* an O vacancy with added H near the interface of SiO2 on Si0.75Ge0.25(001) strained to Si, 1.8 Å into the amorphous SiO2 from interface 1: HISS (remark: one site in one model; its depth differs with its charge; the same calculation in HSE06 missed its lab check) (+1/0) charge transition level above the VBM of Si₀.₇₅Ge₀.₂₅ 0.50 eV, (0/-1) charge transition level above the VBM of Si₀.₇₅Ge₀.₂₅ 1.12 eV
* Ge vacancy near the interface of HfO₂/SiO₂ on Si₀.₇₅Ge₀.₂₅(001) pseudomorphically strained to Si, 7.3 Å into the Si0.75Ge0.25 from interface 4, the lower (001) face of Si0.75Ge0.25 against SiO2, at a site bonded to 1 Ge + 3 Si: HSE06 (remark: one site in one model; one charge is only metastable; a nearby site is lower; a lower state of another sort isn't counted; not converged with the cell's size; this method missed its lab check) (+2/+1) charge transition level above the VBM of Si₀.₇₅Ge₀.₂₅ -0.34 eV, E_C − E_t (+2/+1, Si₀.₇₅Ge₀.₂₅) 1.25 eV, E_t − E_v (+2/+1), a-HfO₂ 3.13 eV, E_CBM(a-HfO₂) − ε(+2/+1) 2.42 eV, E_t − E_v (+2/+1), a-SiO₂ 3.70 eV, E_CBM(a-SiO₂) − ε(+2/+1) 3.77 eV